| formula | case | functional | remark | ECoN in cation layer 7 (numbered from the positive face of the polarization) | ECoN in cation layer 8 (numbered from the positive face of the polarization) |
|---|---|---|---|---|---|
| vacuum-separated Hf0.5Zr0.5O2 (101) slab containing 8 cation planes and constructed from the non-centrosymmetric orthorhombic structure (space group Pca2_1) | polar axis c, Hf and Zr in alternate planes, with 2 × (F⁻ added on the positive face and O replaced by F on the negative face) per 37 Å² cell | r2SCAN+rVV10 | not checked against measurements; it may have no barrier to the lower form; only metastable | 6.8 | 5.1 |
| vacuum-separated ZrO2 (011) slab containing 8 cation planes and constructed from the non-centrosymmetric orthorhombic structure (space group Pca2_1) | polar axis c, with 1 H2O taken up on each face per 38 Å² cell | r2SCAN+rVV10 | not checked against measurements; it may have no barrier to the lower form; only metastable | 6.3 | 5.7 |